Simulation summary

* ZrPtSe4 (C2/m), neutral Li interstitial, 36-atom cell: r²SCAN+D3(BJ) calculated maximum gap around the Fermi energy 0.498 eV, calculated electronic gap between occupied and empty levels 0.000 eV
* Li₂PbSnS₂Se₂ (C2), Te-for-S substitution (TeS), 1 out of 8: r²SCAN+rVV10 calculated maximum gap around the Fermi energy 1.903 eV, calculated electronic gap between occupied and empty levels 1.903 eV
* K2MnH6 (Fm-3m), Re substituting for Mn, 1 in 4: DD-RSH-CAM (remark: doubtful) calculated maximum gap around the Fermi energy 3.097 eV
* MgCdZn3O5 (Cm), neutral O vacancy (site 4 of 5), 30-atom cell: PBEsol calculated maximum gap around the Fermi energy 1.656 eV, calculated electronic gap between occupied and empty levels 1.656 eV